Simulation summary

Li5Ga2Al3O10 [P-1] was studied in r²SCAN, where its heat of formation equals -2.64 eV atom⁻¹.
Within r2SCAN+U, Ca3Fe2O5 [C2, monoclinic] is found to have a heat of formation of -2.52 eV atom⁻¹.
NaMnSn2S6 [P312, trigonal] was studied in PBE, where its heat of formation equals -0.60 eV atom⁻¹.
Within HSEsol, Sr2SbCl [I41/amd, tetragonal] is found to have a heat of formation of -1.75 eV atom⁻¹.
MnCN2 [F222] was studied in r²SCAN, where its heat of formation equals -0.26 eV atom⁻¹.
Within r2SCAN+rVV10, CoFe(OH)4 [C2/m, monoclinic] is found to have a heat of formation of -1.11 eV atom⁻¹.
Within r²SCAN, LuSbO4 [P2/c] is found to have a heat of formation of -2.58 eV atom⁻¹.
MgAgAs-type LuNiSb was studied in r²SCAN, where its heat of formation equals -0.96 eV atom⁻¹.
Within r²SCAN, ordered Ta0.5Nb0.5O2I [Pm, monoclinic] is found to have a heat of formation of -2.28 eV atom⁻¹.
Within HSE06, CsTaB2O6 [Pmn21] is found to have a heat of formation of -2.68 eV atom⁻¹.
Within r²SCAN, Sc3Ni3AlSi2 [P-62m, hexagonal] is found to have a heat of formation of -0.76 eV atom⁻¹.
PH3S [R3m, rhombohedral] was studied in r2SCAN+D4, where its heat of formation equals -0.10 eV atom⁻¹.
Within r²SCAN, LiCuMnTe2 [Fdd2, orthorhombic] is found to have a heat of formation of -0.55 eV atom⁻¹.
Within r²SCAN, W5IrC4 [R-3m, rhombohedral] is found to have a heat of formation of -0.13 eV atom⁻¹.
Within r²SCAN, NaVSi2O6 [C2/c, monoclinic] is found to have a heat of formation of -2.83 eV atom⁻¹.
Within r²SCAN, Mo2BC [Cmcm, orthorhombic] (no spin) is found to have a heat of formation of -0.28 eV atom⁻¹.
Sn [P43212] was studied in PBE, where its heat of formation equals 0.06 eV atom⁻¹. In the lab, Sn (gray, Fd-3m) shows a formation enthalpy of -0.5 kcal/mol (298 K).
K2Ba3Se6 [Pmm2, orthorhombic] was studied in r2SCAN+rVV10, where its heat of formation equals -1.70 eV atom⁻¹.
Within r²SCAN, ZnFe2Se4 [I-4, tetragonal] is found to have a heat of formation of -0.47 eV atom⁻¹.
Within r²SCAN, EuV2Os4Si2 [I4/mmm, tetragonal] is found to have a heat of formation of -0.50 eV atom⁻¹.
Within r²SCAN, U5Si3C [P63/mcm] is found to have a heat of formation of -0.33 eV atom⁻¹.
HfNi4Cu [F-43m, cubic] was studied in r²SCAN, where its heat of formation equals -0.35 eV atom⁻¹.
Within r²SCAN, SnNb3Se3 [P63/m, hexagonal] is found to have a heat of formation of -0.51 eV atom⁻¹.
USbO5 [Pmma] was studied in PBE, where its heat of formation equals -2.18 eV atom⁻¹.
Within r2SCAN+rVV10, BeBr2 [Ibam] is found to have a heat of formation of -1.14 eV atom⁻¹. In experiments on it, the formation enthalpy is -88.4 kcal/mol (298 K).
Within r²SCAN, K3NiS3 [C2/m, monoclinic] is found to have a heat of formation of -1.02 eV atom⁻¹.
Within r2SCAN+U, AcCoO3 [Imma, orthorhombic] is found to have a heat of formation of -2.55 eV atom⁻¹.
Cs6PtSeI2 [P4mm, tetragonal] was studied in r2SCAN+rVV10, where its heat of formation equals -1.10 eV atom⁻¹.
Within r2SCAN+rVV10, LuMg2AlTe5 [P-3m1, trigonal] is found to have a heat of formation of -1.00 eV atom⁻¹.
Ta2CN2 [R-3m, rhombohedral] was studied in r2SCAN+rVV10, where its heat of formation equals -0.81 eV atom⁻¹.
Within r²SCAN, K2BaHf2S6 [C2/m, monoclinic] is found to have a heat of formation of -1.86 eV atom⁻¹.
Ag2CdO4 [Pbcm] was studied in r²SCAN, where its heat of formation equals -0.44 eV atom⁻¹.